Cs₂BaCd₂O₄ in C2/m
functional: r2SCAN
formation energy per atom: -1.6 eV per atom

dysprosium disulfide in P4/nmm
functional: r2SCAN
formation energy per atom: -1.9 eV per atom

Ca₃Zn₂As₄ in C2/m
functional: r2SCAN
formation energy per atom: -1.0 eV per atom

Rb₃GdSi₂O₇ in P6₃/mmc
functional: r2SCAN
formation energy per atom: -2.9 eV per atom

Ra₂H₃Cl in P3̄m1
functional: r2SCAN
formation energy per atom: -1.2 eV per atom

Y₂Ni₂Ga₃ in C2/m
functional: r2SCAN
formation energy per atom: -0.6 eV per atom

LaCuAuSi₂ in I4̄m2
functional: r2SCAN
formation energy per atom: -0.7 eV per atom

V₂Au in C2/m
functional: r2SCAN
formation energy per atom: -0.1 eV per atom

AgPtCl₆ in C2/c
functional: r²SCAN+rVV10
formation energy per atom: -0.6 eV per atom

K₃LuB₂₄ in Amm2
functional: r2SCAN
formation energy per atom: -0.2 eV per atom

La₂Y₃Au₂ in C2/m
functional: r2SCAN
formation energy per atom: -0.6 eV per atom

RbKCo₂Cl₈ in P1̄
functional: r²SCAN+U+rVV10
formation energy per atom: -1.2 eV per atom

Cu₂CoSeO₆ in C2/c
functional: r²SCAN+U
formation energy per atom: -0.8 eV per atom

BaIrAl₃ in Imma
functional: r2SCAN
formation energy per atom: -0.6 eV per atom

ZrNiZnIn in F4̄3m
functional: r2SCAN
formation energy per atom: -0.3 eV per atom

NaIn₂CrF₆ in Fm3̄m
functional: r²SCAN+U
formation energy per atom: -2.6 eV per atom

Fr₂HgCl₄ in I4/mmm
functional: r²SCAN+rVV10
formation energy per atom: -1.7 eV per atom

AgPdAuO₄ in Imma
functional: r2SCAN
formation energy per atom: -0.2 eV per atom

Na₃Cu(AsO₄)(CO₃) in P2₁/m
functional: r²SCAN+U
formation energy per atom: -1.7 eV per atom

BaSnS2 in P21/m
functional: r²SCAN+rVV10
formation energy per atom: -1.4 eV per atom

Zr₂IrAl₃ in P6₃/mmc
functional: r2SCAN
formation energy per atom: -0.8 eV per atom

Rb₂GdIrO₆ in Fm3̄m
functional: r2SCAN
formation energy per atom: -1.8 eV per atom

Pb₂HgO₂(SO₄) in P1̄
functional: r²SCAN+rVV10
formation energy per atom: -1.3 eV per atom

Ni3Ir in Pmm2
functional: r2SCAN
formation energy per atom: 0.0 eV per atom

BaPd6Ga12 in R-3m
functional: r2SCAN
formation energy per atom: -0.5 eV per atom

La₄PdO₇ in C2/m
functional: r2SCAN
formation energy per atom: -3.2 eV per atom

HfNbZn in Amm2
functional: r2SCAN
formation energy per atom: -0.1 eV per atom

Ca₃Pd₈Cu in R3m
functional: r2SCAN
formation energy per atom: -0.5 eV per atom

CuMn4PaS8 in R3m
functional: r2SCAN
formation energy per atom: -1.1 eV per atom

AgCuF₃ in P2₁/c
functional: r²SCAN+U
formation energy per atom: -1.6 eV per atom

ScPd5P in P4/mmm
functional: r2SCAN
formation energy per atom: -0.8 eV per atom

KMnAs in P4/nmm
functional: r²SCAN+rVV10
formation energy per atom: -0.7 eV per atom